Calculated properties

Formula  Space group  Case  Functional  Result
orthorhombic WAlB  Cmcm  -  r²SCAN  calculated density 10.64 g/cc; ΔE vs. competing phases -35 meV/atom; atomization energy per atom 6.24 eV/atom; total DOS at the Fermi energy 0.19 per eV per atom
Fe4SiP3  Pm  -  r²SCAN  maximum magnetic moment on an individual atom 1.42 Bohr magnetons; magnetic polarization J 0.00 T; absolute value of the spin polarization at E<sub>F</sub> 0.0 %; E(lowest non-FM order) − E(FM) -36 meV per magnetic atom
orthorhombic Ra<sub>2</sub>YInO<sub>5</sub>  Ima2  -  GGA-PBEsol  atomic volume 18 A^3/atom
monoclinic Mn<sub>2</sub>As<sub>2</sub>O<sub>5</sub>  C2  double counting: following, kelvin: 600  PBEsol+DMFT at 600 K  magnetic-ion character at the poorer band edge in DMFT, set to 0 if gapless or if a wide band determines the gap 8 %; DMFT average long-lived local moment per Mn atom 4.8 Bohr magnetons